Computed values

VRu$_3$Si$_2$ (space group Cmcm, no. 63) (element: Ru) was studied in r²SCAN, calibrated, where its ⁹⁹Ru isomer shift equals -0.37 mm/s.